{"formula": "bare Rh(111) slab", "case": "Pt atom (in C8H13Pt; bonded to 7 C) of the adsorbed product of the step Pt(MeCp)Me3 → Pt(MeCp)Me2* + Me*, coverage 1.01 × 10¹⁴ cm⁻²", "xc": "PBEsol ΔSCF on r2SCAN+rVV10 geometries", "remark": "not checked against measurements; the product may have lower forms; a charge-transfer final state, so the main line may lie higher; about the mean of a spin-split line; less sure for a transition metal in a compound", "core-level Pt 4f7/2 binding-energy shift (relative to Pt bonded to 8 C in gaseous Pt(MeCp)Me3, after adding the adsorbate-free surface's work function) [eV]": -2.02}